Computed values

At the r2SCAN+rVV10 + harmonic transition-state theory on rescaled r2SCAN geometries and vibrations level, Oᵢ diffusion in hafnium diboride in No. 191 (∥ [001], fastest axis) (remark: not checked against measurements; most of the impurity would be trapped at vacancies, so a measured diffusivity would be lower) shows a common logarithm of the diffusion constant in m² s⁻¹ at 100 °C of -19.9, a common logarithm of the diffusion constant in m² s⁻¹ at 400 °C of -13.6, a common logarithm of the diffusion constant in m² s⁻¹ at 800 °C of -10.7, an activation energy for diffusion from the Arrhenius slope at 400 °C of 1.04 eV and a common logarithm of the diffusion frequency factor D₀ in m²/s at 400 °C of -5.8.

At the HSE06 on r2SCAN geometries level, a Ga atom (bonded to 4 O at 1.79 to 1.87 Å) in amorphous Ga-Zn oxide (Ga:Zn = 1:1) (defect-free, quenched sample 5) (remark: such values missed their lab check; a learned potential made the glass) shows a nuclear quadrupole coupling constant C_Q of ⁷¹Ga of -20.5 MHz.